Q: What does derived from AMSET without the carriers' screening of phonons (r2SCAN's bands fitted to HSE06's, with spin-orbit coupling), and from the phonons' Boltzmann equation (r2SCAN+rVV10) give for RbBiO₂ (C2/c)?
A: The maximum n-type thermoelectric figure of merit at 600 K (κ_L scaled from 300 K) is 0.089.

Q: What does r2SCAN give for Al₂TiO₅ (Pnma)?
A: The electronic part of the relative permittivity at the r²SCAN level is 4.30.

Q: What does r2SCAN, with independent particles give for ScCu₄Hg (F4̄3m)?
A: The k (film, λ = 365 nm) is 2.65 and the Re(ñ) of the film at 365 nm is 2.09.

Q: What does r2SCAN+rVV10 give for ordered Mg₀.₂Hg₀.₄Cd₀.₄Te (R3m)?
A: The total magnetic moment per atom is 0.00 Bohr magnetons per atom.